Computed values

| Formula | Symmetry | Case | Theory | Result |
|---|---|---|---|---|
| cubic ZnTe | - | gap: G0W0, wavelength: 589, thickness: 100 | r2SCAN | calculated Kane energy of the transition across the least direct gap 15.00 eV |
| Ti2Cu3 | P4/nmm | (101) surface | r²SCAN+rVV10 | work function 3.85 eV |
| Al2 P4 Sn1 Zn1 | I-42m, tetragonal | - | an optimally tuned hybrid (PBE-based, with a spin-orbit correction) | calculated excess of the least direct gap over the band gap, by the optimally tuned hybrid 0.27 eV |
| Ge2 Hf1 Li1 | P4/nmm, tetragonal | - | r2SCAN | net moment 0.00 μB per atom |